First-principles data

r2SCAN+rVV10 run on BaSrCa2Sb2O in I4mm, at 300 K finished: lattice thermal conductivity = 4.0 W/(m K), isotopically pure lattice thermal conductivity = 4.0 W/(m K), lattice thermal conductivity in 100 nm grains = 2.6 W/(m K), lattice thermal diffusivity = 2.9 mm²/s, isochoric heat capacity = 1.36 MJ/(m³ K), heat capacity weighted anharmonic linewidth percent of frequency = 2.4
r2SCAN+rVV10 run on copper beryllium gallium telluride CuBe2GaTe4 in No. 121, for T = 300 K finished: lattice thermal conductivity = 21 W/(m K), isotopically pure lattice thermal conductivity = 23 W/(m K), lattice thermal conductivity in 100 nm grains = 8.4 W/(m K), lattice thermal diffusivity = 14 mm²/s, isochoric heat capacity = 1.52 MJ/(m³ K), heat capacity weighted anharmonic linewidth percent of frequency = 0.67
r2SCAN run on calcium gallium phosphide Ca3GaP3 in No. 64, for T = 300 K finished: lattice thermal conductivity (a) = 2.6 W/(m K), lattice thermal conductivity (b) = 2.7 W/(m K), lattice thermal conductivity (c) = 3.2 W/(m K)
r2SCAN run on Sn3O4 (tritin tetroxide) in No. 135, for T = 600 K finished: lattice thermal conductivity = 3.4 W/(m K), isotopically pure lattice thermal conductivity = 3.4 W/(m K), lattice thermal conductivity in 100 nm grains = 2.4 W/(m K), lattice thermal diffusivity = 1.4 mm²/s, isochoric heat capacity = 2.34 MJ/(m³ K), heat capacity weighted anharmonic linewidth percent of frequency = 3.9